PBEsol predicts that BC4CuN4 (P-43m, no. 215) (+2.4% biaxial strain in (111), no Poisson relaxation) has a static k value of 3.

PBEsol gives GeO3Zn ilmenite ((0001) biaxial strain, ε = -1.2%) a static k value of 14.

r2SCAN predicts that Ba2CdO6W (I4/m, no. 87) has a static k value of 27.

r²SCAN+D3(BJ) gives Ag2Li2SSe (Pm, no. 6) (remark: doubtful) a static k value of 11.

PBEsol predicts that enargite-type Cu3PS4 (-1.5% biaxial strain in (010), no Poisson relaxation) (remark: doubtful) has a static k value of 11.

PBEsol gives BiI6InK2 (R3, no. 146) (remark: doubtful) a static k value of 17.

r2SCAN predicts that MgO6SeSn (P312, no. 149) has a static k value of 11.

r2SCAN predicts that CdMgS2Se2Zn2 (Pm, no. 6) has a static k value of 9.

PBEsol predicts that BePRb (P-6m2, no. 187) (remark: doubtful) has a static k value of 10.

r2SCAN gives Cs2F6InRb (R-3, no. 148) a static k value of 8.

PBEsol gives wolframite-type InVO4 (P2/c) (+3% biaxial strain in the (001) plane, other dimensions held) a static k value of 40.

PBEsol+D3(BJ) predicts that CdMg3Te4 (Pmm2) has a static k value of 8.

r2SCAN gives BeSe2Te3Zn4 (Cm, no. 8) a static k value of 10.

PBEsol predicts that I4Li2Sr (C2/m, no. 12) has a static k value of 6.

r2SCAN predicts that Mg3O7Zn4 (R3m, no. 160) ((0001) biaxial strain, ε = +2%) has a static k value of 8.

PBEsol predicts that BaC2 (C2/c, no. 15) has a static k value of 11.